Calculated properties

At the DFT (PBEsol) level, rutile SnO2 (P42/mnm) (-1.6% biaxial strain in the (001) plane) shows a strain energy per atom of 6.205 meV atom⁻¹ and a mean biaxial stress (tension positive) of -4.848 GPa. According to SCAN, a sheet of InS has a VBM depth below vacuum of 6.0 eV.